[PBEsol] Al5IrLa [#123]: bulk elastic modulus = 98 GPa